C18H20Cu2I2N2O4S2 in P-1 by r2SCAN+rVV10 shifted to the HSE06 gap → zero-frequency electronic refractive index 1.94, electronic contribution to the dielectric constant 3.74, refractive index at 589 nm 1.93, static electronic birefringence 0.207, optical anisotropy Δn (589 nm) 0.259, direct absorption edge (α = 1 μm⁻¹) 1.34 eV
Sr3Sc2(SeO3)6 in R-3c, #167 by r2SCAN → bulk modulus 48 GPa